{"formula": "K4BaBr6", "sg": "Cmcm", "xc": "HSE06", "calculated least direct gap [eV]": 5.51, "calculated band gap with spin-orbit coupling [eV]": 5.39, "calculated least direct gap with spin-orbit coupling [eV]": 5.39}
{"formula": "EuBi3O4Cl4", "sg": "Pmm2", "xc": "r2SCAN+rVV10", "magnetic moment [μB/atom]": 0.50}
{"formula": "Co2ZnGa5", "sg": "P4_2/m", "xc": "r2SCAN", "elastic constant (C11) [GPa]": 224, "elastic constant (C12) [GPa]": 61.4, "elastic constant (C13) [GPa]": 78.9, "elastic constant (C33) [GPa]": 147, "elastic constant (C44) [GPa]": 83.8, "elastic constant (C66) [GPa]": 78.4}
{"formula": "Ba8Pd5Pt", "sg": "I-4", "xc": "r2SCAN", "volume [Å³/atom]": 33.5}
{"formula": "SrCaPtZn", "sg": "Amm2", "xc": "r2SCAN", "colour CIELAB (L*)": 77, "colour CIELAB (a*)": -1, "colour CIELAB (b*)": 3, "colour CIELAB (C*)": 4}
{"formula": "Sr2InPbP", "sg": "P2_1/m", "xc": "r2SCAN+rVV10", "permittivity at 633 nm (ε1)": 7.8, "permittivity at 633 nm (ε2)": 16}
{"formula": "SrCuAuGe2", "sg": "I-4m2", "xc": "r2SCAN", "quadrupole coupling size (Cu) [MHz]": 1.18, "highest NQR line (Cu) [MHz]": 0.592, "field gradient Vzz (Ge) [×10²¹ V/m²]": 5.31, "field gradient's asymmetry (Ge)": 0.70, "quadrupole coupling size (Ge) [MHz]": 25.2, "highest NQR line (Ge) [MHz]": 4.02}
{"formula": "Zn3PBr2Cl", "sg": "Pm", "xc": "r2SCAN+rVV10", "nearest neighbours (Zn–P) [Å]": 2.26, "nearest neighbours (Zn–Cl) [Å]": 2.29, "nearest neighbours (Zn–Br) [Å]": 2.54}
{"formula": "Li2TeCl6", "sg": "P-31m", "xc": "r2SCAN+rVV10 shifted to the HSE06 gap", "refractive index at 589 nm (across c)": 2.27, "refractive index at 589 nm (along c)": 2.20}
{"formula": "Sr2AgIn3", "sg": "Cm", "xc": "r2SCAN", "volume [Å³/atom]": 28.7}
{"formula": "Tc(SeO3)2", "sg": "P2_1/c", "xc": "r2SCAN shifted to the HSE06 gap", "refractive index at long wavelengths": 1.97, "electronic permittivity": 3.87, "refractive index at 589 nm": 2.03, "birefringence at long wavelengths": 0.137, "birefringence at 589 nm": 0.169, "Abbe number": 18}
{"formula": "FeNi6Rh", "sg": "P-6m2", "xc": "r2SCAN", "formation energy [eV/atom]": -0.04}